First-principles data

Compound, Symmetry, Case, Functional, Remark, Substitution energy [eV]
hexagonal Pb₃Zr₅Se, P6₃/mcm, "phosphorus on the selenium site, 1/4 substitution", r2SCAN+SOC, doubtful: it includes the strain energy of another functional's geometry, -0.3
AlB2-type zirconium boride, -, "vanadium on the zirconium site, 1/8 substitution", DFT (PBEsol), -, 1.7